First-principles data

Co₈NbHf₂Sc (space group R3m), Rh_Co (site 2 of 4), 1 in 24; PBEsol; density of states N(E) averaged over approximately E_F ± 0.4 eV 1.278 states/eV per atom
Ga₂Al₄CrTi (space group P4/mmm); PBEsol; density of states N(E) averaged over approximately E_F ± 0.4 eV 0.443 states/eV per atom; spin polarization near E_F 9.50 %; largest atomic spin magnetic moment 1.540 μB
PtTi₃Si₄ (space group Pm), Ta_Ti (site 3 of 3), 1 in 12; HSE06; density of states N(E) averaged over approximately E_F ± 0.4 eV 0.407 states/eV per atom
TaTiHf₂N (space group P4/mmm); PBEsol; density of states N(E) averaged over approximately E_F ± 0.4 eV 0.737 states/eV per atom
disilicon carbide (space group I4̄m2); HSE06; density of states N(E) averaged over approximately E_F ± 0.4 eV 0.068 states/eV per atom
Ta₆GeSe₁₁ (space group P31m), middle pair; r2SCAN+D3(BJ); density of states N(E) averaged over approximately E_F ± 0.4 eV 0.656 states/eV per atom; E_int of the pair (< 0 for attraction) 0.085 eV
AlScYMg (space group F4̄3m), Hf_Y, 1 in 8; r2SCAN-L; density of states N(E) averaged over approximately E_F ± 0.4 eV 0.644 states/eV per atom
Mo₂Ti₄Si₅ (space group C2/c), As_Si (next to 4 Mo, 2 Si and 4 Ti), 1 in 20; r²SCAN; density of states N(E) averaged over approximately E_F ± 0.4 eV 0.465 states/eV per atom